First-principles data

| compound | system | method | ⟨r(Zr–O_carboxyl)⟩ [angstrom] | average bond distance between Zr and the amine N of the ligand [angstrom] | average Zr–OH bond length [angstrom] | d_avg(Zr–OH₂) [angstrom] | no. of H-bonds donated to outer H₂O | number of hydrogen bonds accepted from outer-sphere water molecules |
|---|---|---|---|---|---|---|---|---|
| [Zr(C4H5NO4)(OH)2(H2O)2] in aqueous solution | pentagonal bipyramidal, singlet, ligand bound by 1 amine N and 2 carboxyl O; ligand, in any protonation state: iminodiacetate | B3LYP-D4/C-PCM with 12 explicit outer waters | 2.197 | 2.388 | 2.036 | 2.282 | 6 | 7 |